First-principles data

## zinc blende GaP, Mg–Si complex (MgGa–SiGa)
HSE06 results
E_bind (energy cost of separating the pair) for Mg_Ga (q = -1) + Si_Ga (q = +1) → (Mg_Ga-Si_Ga) (q = 0): 0.38 eV